Computed values

PET-OMat-S (machine-learned potential) gives Cl2 Cu6 S1 Te1 (C2) a formation energy of -0.2 eV per atom.
PBEsol gives L12 Pd3Fe a magnetic moment of 1.1 μB per atom. In experiments on it, the saturation moment per atom is 1 μB (Cu3Au type, approximate value).
PBE gives Li2TaNbO6 (lithium tantalum niobium oxide) (R3) (+1.2% equibiaxial strain in (0001)) a volume of 12 Å³ per atom.
HSE06@PBE gives NaLi5P2 (sodium lithium phosphide) (P3m1) (-1% equibiaxial strain in (0001)) a computed band gap of 1.5 eV.
PBEsol predicts that HfZr2TiO8 (P2) (+1.5% shear strain between [010] and [001]) has an energy relative to the unstrained cell of 0.414 meV/atom and a shear stress of 0.656 GPa.
rSCAN predicts that the Gd-Pt-Sn compound GdPtSn2 (P4/mmm) has a magnetic moment of 1.8 μB per atom.
r2SCAN gives Pb2ZrSnO6 (lead zirconium tin oxide) (P4mm) a hole mass (harmonic mean over directions) of 0.992 m_e.
PET-OMat-S (machine-learned potential) gives Mg2CdZnO4 (magnesium cadmium zinc oxide) (P4/mmm) (ε_[110] = -1%, uniaxial) an energy relative to the unstrained cell of 0.731 meV/atom and a uniaxial stress, positive in tension of -2.075 GPa.
PET-OMat-S (machine-learned potential) predicts that RbMg4ScAs4 (rubidium magnesium scandium arsenide) (P2/m) (+2% equibiaxial strain in (001)) has a volume of 25 Å³ per atom.
PET-MAD-S 1.6 (machine-learned potential) predicts that Ga3AlO6 (Cm) (+2% uniaxial strain along [010]) has a volume of 10 Å³ per atom.
SevenNet-0 (machine-learned potential) gives PdNi7 (Pmmm) (+1.5% biaxial strain in the (001) plane, other dimensions held) an energy relative to the unstrained cell of 7.711 meV/atom and a mean in-plane stress, positive in tension of 6.872 GPa.
PBE+D3(BJ) gives Pt3 S2 Se4 (C2/m) (-1.6% equibiaxial strain in (001)) a lowest optical phonon at the zone centre (negative if imaginary) of 93.56 cm⁻¹.